Calculated properties

| compound | space group | system | theory | remark | result |
|---|---|---|---|---|---|
| clean (10-10) surface of GaN | - | surface N atom (bonded to 3 Ga, and to Al of the adsorbate; 0.1 Å above the adsorbate-free surface's top heavy atom) beside intact adsorbed AlMe3, coverage 1.01 × 10¹⁴ cm⁻² | PBEsol ΔSCF on r2SCAN+rVV10 geometries | its lab check passed, but had no case like this; partly dissociated, with a bond stretched by over 18%; at best metastable, as a reacted form is lower | core-level N 1s binding energy (from the vacuum level of the adsorbate-free surface, calibrated to one measured line) 402.40 eV; core-level N 1s binding-energy shift (relative to the substrate's own line) 0.32 eV |
| wurtzite AlN | - | lithium-on-aluminum substitution, charge 0, spin 1, about Cs symmetry, nucleus: N with 4 Al at 1.89 Å, 2.9 Å from the atom with the most spin, mean of 5 alike | HSE06 hybrid DFT | - | principal ¹⁴N hyperfine value (smallest in size) 0.23 MHz; principal ¹⁴N hyperfine value (middle in size) 0.25 MHz; principal ¹⁴N hyperfine value (largest in size) 4.13 MHz; core-polarization part of the isotropic ¹⁴N hyperfine coupling -1.20 MHz |
| Mg replacing Ti at the (113) twin boundary in C54-phase TiSi<sub>2</sub> | - | on the Ti site 0.5 Å from the boundary plane, 1 solute atom per 0.72 nm², a < b < c setting | r2SCAN meta-GGA | not checked against measurements | segregation energy from a substitutional site in bulk TiSi2 (negative if bound) -0.83 eV |
| Nb1 Si2 | No. 180 | unsupported Ø 1.18 nm nanowire with [2-1-10] axial orientation, made, 36 atoms/cell, cell formula Nb<sub>12</sub>Si<sub>24</sub>, 300 K, I ∥ wire axis | r2SCAN meta-GGA | not checked against measurements; partly reconstructed from the ideal cut; magnetic here, unlike the bulk, perhaps spuriously; functionals differ widely on its moments; its moments gain little, and may vanish with more k-points | ballistic conductance (Fermi level shifted by -0.2 eV) 1.99 G₀; ballistic conductance (Fermi level shifted by -0.1 eV) 1.90 G₀; ballistic conductance (Fermi level shifted by +0.1 eV) 2.72 G₀; ballistic conductance (Fermi level shifted by +0.2 eV) 2.10 G₀ |
| α-quartz SiO2(0001) with 9.7 geminal silanols per nm², after 6.3 exchanges per nm² of OH for F | - | one impact of a neutral 25 eV Ar atom, incident along the normal, on a line that passes 0.42 Å from F at the top and 1.70 Å from H 0.1 Å below the top, slab at 0 K | r2SCAN molecular dynamics | the total energy wasn't well conserved; one trajectory, not a mean | greatest recoil energy of any of the slab's Si atoms 4.43 eV; greatest recoil energy of any of the slab's O atoms 4.27 eV; greatest recoil energy of any of the slab's H atoms 0.27 eV; greatest recoil energy of any of the slab's F atoms 9.96 eV |
| rearranged form of bare monoclinic HfO2(001), then modified (O replaced by 2 Cl: 2.8 per nm²) | - | recoil ejection of HfCl from the surface, kick along the outward normal to the group HfCl as a whole with ligands that it shared with its neighbours, which has 5 Hf-O, 1 Hf-Cl and 1 Cl-Hf bonds to the surface and whose Hf lies 3.62 Å below the highest atom, 1.06 nm² cell at 0 K, one trajectory after a recoil of 25.31 eV | r2SCAN molecular dynamics | - | gain in potential energy (at 244.41 fs) 16.33 eV |
| hexagonal La2O3 | P-3m1 | Hf on La's site next to a vacancy of O, charge -3, spin 1, on the O site with 4 La at a mean 2.39 Å, about Cs symmetry, nucleus: La with 7 O at 2.39 to 2.82 Å, 6.58 Å from the atom with the most spin | PBEsol on HSE06 geometries | hardly checked against measurements for such a metal; the ground state is unsure; the orbital term is left out, and may be large; the isotropic part lacks core polarization | isotropic ¹³⁹La hyperfine coupling a 7.08 MHz; axial ¹³⁹La hyperfine coupling b (A∥ = a + 2b) -0.14 MHz |
| Si(100)(2×1) with two H atoms per dimer (one on each Si) | - | etch step (*Si)2(*SiH)CH + H(g) → (*Si)(*SiH)CH2 + *Si• (H• breaking the C-Si back bond, from the C side; C in place of the reacting Si atom), periodic slab with a lateral area of 1.18 nm² | HSE06-D3(BJ)//r2SCAN+rVV10 | not checked against measurements | reaction energy (from the separated reactants to the product) -1.62 eV |
| As_Ga defect near the Al<sub>2</sub>O<sub>3</sub>-on-In<sub>0.5</sub>Ga<sub>0.5</sub>As(110) interface | - | site 0.9 Å inside In<sub>0.5</sub>Ga<sub>0.5</sub>As from interface 2, where the lower (110) face of In<sub>0.5</sub>Ga<sub>0.5</sub>As meets Al<sub>2</sub>O<sub>3</sub>, with 3 As and 1 O nearest neighbours | HSE06 hybrid DFT | one site in one model; this method missed its lab check | isotropic As-75 hyperfine coupling of the atom with the most spin (charge state -1) 50.8 MHz |
| free-standing SnO<sub>2</sub>(110) thin film (rutile, P42/mnm, 2 cation layers) | - | clean surface | r2SCAN+rVV10 | not checked against measurements | mean bond length in cation layer 1 (counted from the surface, mean of both faces) 2.055 Å |
| β-Ga<sub>2</sub>O<sub>3</sub> | - | aluminum-titanium pair (Al<sub>Ga</sub>–Ti<sub>Ga</sub>), +1 charge state, on the gallium site with 6 oxygen neighbors between 1.94 and 2.07 Å | r2SCAN meta-GGA | such values missed their lab check, which had only other elements | initial-state Ga 2p binding-energy shift from the perfect crystal (one atom 2.7 Å from the defect's centre) 0.38 eV; initial-state Ga 2p binding-energy shift from the perfect crystal (one atom 3.0 Å from the defect's centre, the lower in value of 2 sorts there) 0.47 eV; initial-state Ga 2p binding-energy shift from the perfect crystal (one atom 3.0 Å from the defect's centre, the higher in value of 2 sorts there) 0.54 eV; initial-state Ga 2p binding-energy shift from the perfect crystal (one atom 4.1 Å from the defect's centre) 0.29 eV; initial-state Ga 2p binding-energy shift from the perfect crystal (one atom 4.3 Å from the defect's centre) 0.51 eV; initial-state Ga 2p binding-energy shift from the perfect crystal (one atom 4.5 Å from the defect's centre) 0.27 eV |
| beta-Si<sub>3</sub>N<sub>4</sub> | No. 176 | hafnium-vacancy pair (Hf<sub>Si</sub>–V<sub>N</sub>), charge -3, on the N site with 3 Si at 1.73 to 1.74 Å, atom: N with 2 Si at 1.65 to 1.67 Å and 1 Hf at 2.05 Å, 2.1 Å from the defect | r2SCAN meta-GGA | the vacancy's electrons may be shared out unevenly | Bader charge of N (ground state) -2.19 e; change in the Bader charge of N (from the perfect crystal) 0.12 e |
| reaction Co(iPr-amd)2* → Co(iPr-amd)* + iPr-amd* on Co/Si-terminated CoSi2(110) | - | iPr-amd: N,N'-diisopropylacetamidinate | rev-vdW-DF2 | this method missed its lab check; the surface itself rearranges; DFT didn't follow the whole path; further bonds break past the saddle | activation barrier from the adsorbed reactant 0.55 eV; energy of the transition state relative to the gas-phase reactant -2.21 eV |
| m-ZrO<sub>2</sub> | - | fluorine-nitrogen pair (F<sub>O</sub>–N<sub>O</sub>), charge +1, spin 1/2, on the O site with 3 Zr at a mean 2.09 Å and the O site with 3 Zr at a mean 2.09 Å, about C1 symmetry, nucleus: Zr with 5 O at 2.04 to 2.23 Å, 1 F at 2.20 Å and 1 N at 2.20 Å, 2.2 Å from the atom with the most spin | PBEsol on HSE06 geometries | this charge is never the stable one; the isotropic part is numerically unsure by about 3 MHz; the isotropic part lacks core polarization | isotropic ⁹¹Zr hyperfine coupling a 8.43 MHz |
| HCO adsorbed on Ru(10-15) precovered with 8.9 CO per nm² | - | 1.35 nm² cell | RPBE//rev-vdW-DF2 | the same calculation in rev-vdW-DF2 missed its lab check on clean surfaces; the layer rearranges into a higher form than its reference, and a lower one may exist; the search may have missed a lower arrangement of the layer | formation energy (against CH4(g), H2O(g) and H2(g)) 2.75 eV; change in adsorption energy from the clean surface (positive if weaker) 1.22 eV |
| polar orthorhombic (Pca21) HfO2 with Ho on 6.25% of the cation sites and compensating vacancies on 1.56% of the O sites | - | stress-free, one quasi-random Hf30Ho2O63 cell | DFT-LDA | not checked against measurements | lattice constant a 5.194 Å; lattice constant b 4.992 Å; lattice constant c 5.025 Å |
| bare Mo(110) | - | band of the antisymmetric deformation of CH3 bonded to Mo and Si (mixed with the umbrella of CH3 bonded to Mo and Si; the lower in wavenumber of 2 such; one mode per cell) at the reacting site after the step SiMe3(NMe2) → SiMe3* + NMe2*, 1.1 nm² cell | r2SCAN+rVV10 | not checked against measurements; the product may have lower forms | infrared intensity (per cell, field normal to the surface) 0.5 km/mol |
| Al1 As1 | No. 216 | under uniaxial compression along [111], all other stress components relaxed | r2SCAN meta-GGA | - | transverse strain (along [1-10], at 12% compressive strain) 2.9 %; transverse strain (along [1-10], at 14% compressive strain) 3.4 %; transverse strain (along [1-10], at 16% compressive strain) 4.0 %; transverse strain (along [1-10], at 18% compressive strain) 4.6 % |
| Ta(110) surface carrying 4.3 adsorbed oxygen atoms per nm², with no termination before adsorption | - | reaction 1/2 O2(g) → O(surface), lateral cell area of 0.92 nm² | rev-vdW-DF2//r2SCAN+rVV10 | r2SCAN+rVV10 missed its lab check | mean reaction energy (from zero up to this coverage) -5.09 eV; mean reaction energy (from 3.3 per nm² up to this coverage) -5.02 eV |
| hydrogen diffusion along the CSL heterointerface of Mo(110) and Ru(0001) | - | domain matching at 15:16 surface unit cells, 24.7° twist, Ru carrying strains of 3% and 0.9% | RPBE | the same calculation in r2SCAN missed its lab check; an idealized interface | segregation energy from its most stable site in bulk Mo (negative if bound) -0.48 eV |
| Ti | No. 194 | unsupported Ø 0.59 nm nanowire with [10-10] axial orientation, made, 8 atoms in one repeat length | RPBE on rescaled r2SCAN geometries | this method missed its lab check on elements' work functions; partly reconstructed from the ideal cut | work function 3.18 eV |
| polar orthorhombic (Pca21) Hf0.5Zr0.5O2 with Ca on 6.25% of the cation sites and compensating vacancies on 3.12% of the O sites | - | (111) film at 0% biaxial strain, one quasi-random Hf15Zr15Ca2O62 cell, uniform polarization reversal through the tetragonal structure | r2SCAN meta-GGA | not checked against measurements; the tetragonal structure is distorted | switching barrier 47.1 meV per formula unit; energy of the reversed state relative to the start, with the dopants left in place 39.2 meV per formula unit; spontaneous polarization (half the charge switched along c) 42.4 μC/cm² |
| Ir(c-CCHCHCHCH)* → Ir* + c-CCHCHCHCH* on Ir(100) | - | - | harmonic transition-state theory on r2SCAN+rVV10//rev-vdW-DF2 | the same calculation in rev-vdW-DF2 missed its lab check on barriers | log10 of the backward rate constant in s⁻¹ (300 °C, per site at unit coverages) 10.0 |
| thermal ALD of Mo5Si3 on Si-terminated Mo5Si3(110) from MoCl4, then SiCl4, then H2 | - | doses: 10 Pa for 2 s then 100 Pa for 10 s then 100 Pa for 10 s, with 5 s purges | a mean-field microkinetic model on rev-vdW-DF2 (worse than guessing on published processes) | this model missed its lab check; some by-products' volatility is assumed; no growth of Mo5Si3; that may be false, as this functional puts deposition too far uphill | net Mo growth per cycle (200 °C) 0.00 atoms/nm²; net Si growth per cycle (200 °C) 0.00 atoms/nm²; net Mo growth per cycle (300 °C) 0.0051 atoms/nm²; net Si growth per cycle (300 °C) -0.0068 atoms/nm² |